Computed values

When the reaction O-H* + HfCp(NMe2)3 → O-Hf(C5H5)(NMe2)2* + HNMe2 (HfCp(NMe2)3 = (cyclopentadienyl)tris(dimethylamido)hafnium) at a full inhibitor layer of ethanethiol (bound by EtSH + OH* → C2H5S* + H2O; 3.3 per nm²) on amorphous HfO₂ with 6.7×10¹⁴ OH/cm² (at a gas pressure of 10 Pa, in a 1.19 nm² simulation cell) is calculated with transition-state theory on r²SCAN+rVV10 (remark: not checked against measurements; a surface atom is drawn up, over an unknown barrier; an unconfirmed saddle; one patch of a glass that a learned potential made; with estimated vibrations), the activation energy for reaction out of the adsorbed state from the Arrhenius equation at 250 °C is 0.72 eV, the log10(ν / s⁻¹) of the reaction out of the adsorbed state at 250 °C is 10.8, the common logarithm of the forward reaction rate coefficient (per second, from the adsorbed state) at 250 °C is 3.9, the log10 of the backward rate constant (s⁻¹) at 250 °C is 7.6 and the log10 of the fraction of impinging molecules that react at 250 °C is -7.7.